According to PBEsol ΔSCF on r²SCAN+rVV10 geometries, a Si atom (bonded to O and 3 C) of intact adsorbed SiMe3(OH) on a-HfO$_2$ functionalized with OH at 6.7 groups/nm² (adsorbate coverage of 0.84 per nm²) (remark: its lab check passed, but had no case like this; one small patch, and a learned potential made the glass) has a Si 2p3/2 core-level binding energy (CLBE, from the surface's pre-adsorption vacuum level, aligned to one measured peak) of 105.67 eV.
At the HSE06 ΔSCF on r²SCAN+rVV10 geometries level, a surface Si atom (bonded to O, Si and Ge, and to Cl of the adsorbate; 1.5 Å below the adsorbate-free surface's top heavy atom) beside reacted Cl2 (split into Cl (on Ge) and Cl (on Si)) on Si$_{0.5}$Ge$_{0.5}$(100) with Si–OH and Ge–H on every dimer, alternating sides along the dimer row (adsorbate coverage of 0.82 per nm²) (remark: one random arrangement of the alloy; other products may be lower) shows a Si 2p3/2 core-level binding energy (CLBE, from the surface's pre-adsorption vacuum level, aligned to one measured peak) of 105.45 eV and a ΔBE(Si 2p3/2) vs. the substrate peak of 1.71 eV.
According to RPBE ΔSCF on r²SCAN+rVV10 geometries, a surface Si atom (bonded to 4 Ni and Si, and to Ru of the adsorbate; 0.2 Å above the adsorbate-free surface's top heavy atom; one of 2 alike) beside intact adsorbed Ru(EtCp)2 on pristine NiSi(010) in the Pnma setting with b as the smallest lattice parameter (adsorbate coverage of 0.44 per nm²) (remark: its lab check passed, but had no case like this; the thin slab distorts; the surface is metastable, as it has a lower form; partly dissociated, with a bond stretched by over 18%) has a Si 2p3/2 core-level binding energy (CLBE, Fermi-level reference, aligned to one measured peak) of 99.20 eV and a ΔBE(Si 2p3/2) vs. the substrate peak of -0.47 eV.